Within r2SCAN+U, Ca2RhPuO6 in P21/c is found to have a calculated band gap of 0.80 eV.